- β-aluminum fluoride: DFT (r2SCAN) lattice thermal conductivity in its best direction at 300 K by the Boltzmann equation in r2SCAN 13.40 W/(m K)
- hafnium oxysulfide (space group P213): DFT (r2SCAN) lattice thermal conductivity in its best direction at 300 K by the Boltzmann equation in r2SCAN 9.01 W/(m K)
- BaMg2Cl6 (space group P-31m): DFT (r2SCAN) lattice thermal conductivity in its best direction at 300 K by the Boltzmann equation in r2SCAN 1.33 W/(m K)
- Sr14Sn3As12 (space group R3): DFT (r2SCAN) lattice thermal conductivity in its best direction at 300 K by the Boltzmann equation in r2SCAN 0.89 W/(m K)